When Cu2B2SSe3 (space group C2) is calculated with GGA-PBEsol, the Debye temperature derived from elastic moduli is 421.2 K.
When Sr2ScNbO6 (space group C2/m) is calculated with GGA-PBEsol, the Debye temperature derived from elastic moduli is 518.4 K.
We ran r2SCAN meta-GGA on Ba2Cu3S5 (space group Cmmm) and found that its Debye temperature derived from elastic moduli is 209.9 K.
When Li2MnSnSe4 (space group I-4) is calculated with GGA-PBEsol, the Debye temperature derived from elastic moduli is 189.2 K.
When SbAuNiSn (space group P3m1) is calculated with GGA-PBEsol, the Debye temperature derived from elastic moduli is 236.1 K.
When Y4Hf3ZrP4 (space group C2/m) is calculated with GGA-PBEsol, the Debye temperature derived from elastic moduli is 350.3 K.
We ran GGA-PBEsol on Cs2PtI2Br2 (space group Pmm2) and found that its Debye temperature derived from elastic moduli is 100.3 K.
We ran GGA-PBEsol on ZnSbO2I (space group P21/m) and found that its Debye temperature derived from elastic moduli is 223.0 K.
We ran GGA-PBEsol on TiAl2Si (space group I4/mmm) and found that its Debye temperature derived from elastic moduli is 666.1 K.
When LuTaSe4 (space group C2/c) is calculated with PET-OMat-S (machine-learned potential), the Debye temperature derived from elastic moduli is 210.8 K.
We ran r2SCAN meta-GGA on MgZnGeSe4 (space group I-4) and found that its Debye temperature derived from elastic moduli is 247.9 K.
We ran GGA-PBEsol on TiWPtAl3 (space group Amm2) and found that its Debye temperature derived from elastic moduli is 399.1 K.